Computed values

V_Al near the interface of coherently strained Al₀.₅Ga₀.₅N on GaN(0001), 1.0 Å into the Al0.5Ga0.5N from interface 2, the N face, (000-1), of GaN against Al0.5Ga0.5N, at a site bonded to 4 N, Fermi level at the VBM of GaN, against fcc Al | HISS (remark: one site in one model; the defect moves or rebonds away from this site; a hybrid's energy for a metal is a doubtful reference; not checked against measurements) | defect formation energy in charge state +2 8.35 eV
α-cristobalite SiO₂(101) with single silanols (one OH per surface Si) at 4.9 per nm², reaction O-SbCl2* + H2O + H2O → O-SbCl(OH)* + HCl + H2O (co-reactant's ligand exchange; following O-H* + SbCl3 → O-SbCl2* + HCl; the grafted Sb is bonded to one O of the surface), 1.63 nm² cell | rev-vdW-DF2//r2SCAN+rVV10 (remark: not checked against measurements) | coadsorption energy of the two molecules prior to reaction (negative when bound) -1.21 eV | overall reaction energy, from separated reactants to separated products 0.55 eV | energy of the separated products relative to the separated reactants, at the best site found 0.32 eV | reaction energy from separated reactants to adsorbed products, before desorption -0.70 eV | total desorption energy of the two gaseous products 1.25 eV
hydroxylated monoclinic ZrO₂ (1̄11) facet with 4.5 μ-OH groups per nm², N atom (bonded to H, N and C; donating an H bond to O) of intact adsorbed benzotriazole, coverage 0.75 per nm² | PBEsol ΔSCF on r2SCAN+rVV10 geometries (remark: its lab check passed, but had no case like this; at best metastable, as a reacted form is lower; a bond of the surface opens) | binding energy Eb of the nitrogen 1s level with respect to the vacuum level of the surface without adsorbates (calibrated to one measured line) 405.44 eV
monoclinic hafnium dioxide (P2₁/c, monoclinic), Sn dopant on a Hf site next to a Lu dopant on a Hf site, charge +1, spin 1, about C1 symmetry, nucleus: Sn with 6 O at 2.00 to 2.14 Å, part of the defect, 4.49 Å from the atom with the most spin | r2SCAN on HSE06 geometries | Voronoi atomic spin population ρ -0.006 electrons
gaseous MoCl5(hmds), name: (bis(trimethylsilyl)amido)pentachloromolybdenum | ωB97M-V without VV10//ωB97X-D3(BJ) (remark: not checked against measurements) | isotropic static electronic polarizability 37.9 Å³
bare Nb(110) surface, reaction CoCp(CO)2 → Co(C5H5)(CO)* + CO* (dissociative adsorption), 1.23 nm² cell | rev-vdW-DF2//r2SCAN+rVV10 (remark: r2SCAN+rVV10 missed its lab check on barriers; a higher saddle may lie on the way) | Ea (relative to the adsorbed state) 0.54 eV | ΔETS with reactants at infinite separation as reference -4.73 eV | energy barrier of the reverse step 0.33 eV
w-aluminum nitride, Ti dopant on an Al site next to an O dopant on a N site, charge +1, spin 1/2, about Cs symmetry, nucleus: Ti with 3 N at 1.94 to 2.07 Å and 1 O at 2.10 Å, part of the defect and with the most spin | HSE (remark: transition-metal guests' couplings missed their lab check; the orbital term is left out, and may be large) | A_dip(⁴⁷Ti) (A∥ = A_iso + 2A_dip) 16.0 MHz
amorphous indium zinc oxide with an atomic In:Zn ratio of 5:1, O atom (bonded to 3 In and 1 Zn; 3.64 Å from the defect) at interstitial H (charge +1; as a hydroxyl; nearest metals Zn at 2.3 Å, In at 2.4 Å, In at 2.4 Å, In at 2.6 Å and In at 3.7 Å) | r²SCAN (remark: not checked against measurements; a learned potential made the glass; without the cell's charged background, about 0.2 eV higher per unit of positive charge; with the core hole its sign may differ) | O 1s binding energy shift in the initial-state approximation, relative to the O mean in the pristine film 0.38 eV | initial-state O 1s core-level binding energy shift relative to the same atom in the defect-free structure 0.04 eV
rutile-type TiO₂ with 4 substitutional Sb and 1 vacancy, both on the Ti sublattice, per 16 formula units, lowest arrangement found, stress-free, space group C2/m, the ideal rutile cell's axes a ≤ b, single domain at 0 K and fixed strain | r2SCAN+rVV10 with PBEsol's Born charges and ε∞ (remark: this method missed its lab check; the rutile cell can't hold a distortion that may lower it; functionals disagree over twofold along one direction; undoped rutile TiO2 comes out much too soft) | mean static relative permittivity 81.6 | static dielectric tensor component εaa 89.1 | static dielectric tensor component εbb 95.3 | static dielectric constant along c 60.4
1T-hafnium disulphide (P3̄m1, trigonal), Er dopant on a Hf site, with the pure elements as reservoirs | rev-vdW-DF2 with HSE06 band edges (remark: the guest's 4f shell is frozen; not checked against measurements) | ΔHf (EF = E_VBM + Eg/2) -0.07 eV | ground-state defect charge for EF − EV = Eg/2 -1 e
cluster of 3 antimony atoms on the molybdenum (110) surface with half a monolayer of oxygen ordered (2×1) in threefold hollow sites, lowest form found, including any reaction with the surface | r2SCAN+rVV10 (remark: this method missed its lab check; it reacts with the surface, and a lower structure may well be missing) | average adatom–adatom binding energy per atom of the cluster, isolated-adatom reference (positive = attractive) 0.42 eV | Eb = (E_slab + n E_atom − E_cluster/slab)/n 3.72 eV
pristine W(110), F atom (in F4W; bonded to W) of the adsorbed product of the step WF5* → WF4* + F* (earlier: WF6 dissociates at its bond to F), coverage 0.88 per nm² | RPBE ΔSCF on r2SCAN+rVV10 geometries (remark: its lab check passed, but had no case like this; the product may have lower forms) | F 1s core-level binding energy relative to EF (calibrated against one experimental peak) 684.63 eV
GaN(0001) with 75% OH and 25% H₂O on the top-layer Ga sites, surface O atom (bonded to H and Ga; accepting an H bond from O, donating an H bond to O; 0.1 Å below the adsorbate-free surface's top heavy atom; one of 2 alike) beside the adsorbed product of the step O-H* + ZnEt2 → O-ZnEt* + C2H6, coverage 0.95 per nm² | HSE06 ΔSCF on r2SCAN+rVV10 geometries (remark: its lab check passed, but had no case like this; the slab has an unscreened polarization field; the surface is metastable, as it has a lower form; the slab's own field lowers the top's lines by roughly 0.2 eV against the substrate's; the product may have lower forms) | binding energy Eb of the oxygen 1s level with respect to the vacuum level of the surface without adsorbates (calibrated to one measured line) 536.44 eV
one Cl atom on free-standing graphene with a divacancy | transition-state theory on HSE06-D3(BJ) on r2SCAN+rVV10 geometries (remark: not checked against measurements; bonds of the sheet break open; rough, by a factor of ten or more; no tunnelling) | decimal logarithm of the 25 °C crossing rate in s⁻¹ over the through-sheet barrier from the as-landed state -9.8 | decimal logarithm of the 400 °C crossing rate in s⁻¹ over the through-sheet barrier from the as-landed state 2.4
the reaction Rh(acac)(cod)* → Rh(cod)* + acac* on Rh(111) precovered with 5.1 O per nm², 1.57 nm² cell, acac: acetylacetonate, cod: 1,5-cyclooctadiene | optB88-vdW//rev-vdW-DF2 (remark: the same calculation in rev-vdW-DF2 missed its lab check on clean surfaces' barriers; DFT didn't follow the whole path; the clean surface's value is doubtful) | ETS(covered) − ETS(clean), both relative to the gas phase 0.68 eV
elementary step Al(CH₃)₂* + RuCl₂(CO)₃* → Al(CH₃)₂Cl* + RuCl(CO)₃* on Al/Ru-terminated RuAl(110) | optB88-vdW//rev-vdW-DF2 (remark: the same calculation in rev-vdW-DF2 missed its lab check; the saddle is only one stage's, and another may be higher; the barrier may be too low, as DFT didn't follow the whole path; the barrier may be far too high, as the path may not begin at the reactant's lowest pose; DFT didn't follow the whole path) | reaction barrier referenced to the separately adsorbed reactants 2.26 eV
amorphous indium zinc oxide with an atomic In:Zn ratio of 1:3, Zn atom (bonded to 4 O; 2.44 Å from the defect) at interstitial H (charge +1; as a hydroxyl; nearest metals Zn at 2.4 Å, Zn at 2.4 Å, Zn at 2.6 Å, In at 2.6 Å and In at 2.9 Å) | LAK on r2SCAN geometries (remark: such values missed their lab check; a learned potential made the glass) | ⁶⁷Zn quadrupolar coupling constant C_Q 20.2 MHz
B1 magnesia, Nb dopant on a Mg site, net spin 1 μB at charge +2 and 2 μB at charge +1 | DD-r2SCAN (remark: such values missed their lab check) | Franck–Condon shift dFC in charge state +2, from the geometry of charge state +1 1.34 eV | Huang-Rhys parameter for charge state +2, from the relaxed geometry of charge state +1 16 | ħΩ (charge +2, +2/+1 configuration coordinate) 82 meV | Franck–Condon shift dFC in charge state +1, from the geometry of charge state +2 1.38 eV | Huang-Rhys parameter for charge state +1, from the relaxed geometry of charge state +2 17 | ħΩ (charge +1, +2/+1 configuration coordinate) 80 meV
CH3CH2OH adsorbed on Ru(0001) precovered with 1.3 dmpd per nm², 1.59 nm² cell, dmpd: 2,4-dimethylpentadienyl | r2SCAN+rVV10//rev-vdW-DF2 (remark: the same calculation in rev-vdW-DF2 missed its lab check on clean surfaces) | adsorption energy ΔE_ads (exothermic negative) -0.86 eV
amorphous mixed oxide of indium, gallium and zinc in the atomic proportions 1:4:1, Ga atom (with a share of the trapped electrons; neighbours O at 1.95, 2.01, 2.03 and 2.07 Å; nearest metal Ga at 2.54 Å; 1.68 Å from the defect) at an O vacancy (charge 0; the missing O was bonded to 2 Ga; nearest metals Ga at 1.7 Å, Ga at 1.7 Å, Zn at 2.7 Å, Ga at 2.9 Å and Zn at 3.1 Å) | LAK ΔSCF on r2SCAN geometries (remark: not checked against measurements; a learned potential made the glass) | core-electron binding energy shift ΔCEBE of Ga 2p from the Ga mean in the defect-free film -0.23 eV
cubic indium(III) phosphide (F4̄3m, cubic), Sb dopant on an In site, net spin 0 μB at charge +2 and 1 μB at charge +1 | HSE06 + one-dimensional multiphonon theory (remark: other routes probably dominate; depends on where the coupling is taken; such values missed their lab check badly, and real capture can be far faster) | hole capture cross-section σp at room temperature via direct multiphonon emission, defect charge q = +1 before capture 4.7e-22 cm² | hole capture cross-section σp at 150 K via direct multiphonon emission, defect charge q = +1 before capture 5.5e-24 cm² | hole capture cross-section σp at 450 K via direct multiphonon emission, defect charge q = +1 before capture 7.5e-21 cm² | hole trapping coefficient at room temperature via direct multiphonon emission, trap charge state +1 prior to capture 6.6e-15 cm³/s | thermal activation energy of σp near 300 K, hole capture by the defect in charge state +1 0.18 eV
fcc Cu Σ7 (111) twist boundary with H, interstitial, 2.58 solute atoms per nm² | PBEsol + Landauer transport (remark: the same calculation in r2SCAN missed its lab check on pure metals' clean boundaries; the solute changed the boundary's structure; may not be converged) | impurity-induced excess boundary resistance (resistance × area) 0.017 fΩ m² | area-specific resistance 0.123 fΩ m² | average probability of electron reflection 12.1 % | area-normalised Landauer conductance, G/A 0.9797 ×10¹⁵ S/m²
reaction Ni(iPr-amd)* → Ni* + iPr-amd* on Al-terminated NiAl(100), iPr-amd: N,N'-diisopropylacetamidinate | optB88-vdW//rev-vdW-DF2 (remark: this method puts whole depositions too far uphill) | energy of reaction with all species adsorbed separately -0.35 eV
amorphous indium gallium oxide with an atomic In:Ga ratio of 2:1, In atom (bonded to 6 O; 3.73 Å from the defect) at an O vacancy (charge 0; the missing O was bonded to 1 In and 2 Ga; nearest metals In at 1.8 Å, Ga at 1.8 Å, Ga at 2.7 Å, Ga at 3.0 Å and In at 3.6 Å) | r²SCAN (remark: such values missed their lab check, which had only other elements; a learned potential made the glass; the structure isn't a minimum in HSE06; it may ionize in a larger cell) | C_Q (e²qQ/h) of ¹¹⁵In -121 MHz | EFG asymmetry parameter η 0.33